Simulation summary

Bi2MnTe4, nanosheet by LDA => electron affinity 4.26 eV
In2O3 [C2/m], (110) surface, 9.5 Å film by rev-vdW-DF2 => electron affinity 5.37 eV [lab value: In2O3 (Ia-3): electron affinity 4.3 eV]
Ta2O5 (0 1 0) [No. 65], 6.6 Å film by r²SCAN => electron affinity 3.50 eV [lab value: Ta2O5 (phase not stated): electron affinity 3.3 eV]
Sn2SSe3 [No. 7], nanosheet, 1 layer by LDA (remark: doubtful) => electron affinity 5.45 eV
Ga3NPAs [Cm], (010) surface, 3.7 Å film by GGA-PBEsol => electron affinity 3.63 eV
RbAuS, (100) film, about 10 Å thick by GGA-PBEsol => electron affinity 2.36 eV
GeSb2S2Te2 [No. 160], nanosheet, 1 layer by HSE => electron affinity 4.87 eV
NbLiO3 (0 0 1) [No. 15], 19.6 Å film by GGA-PBEsol => electron affinity 3.50 eV [lab value: NbLiO3 (R3c): electron affinity 1.5 eV]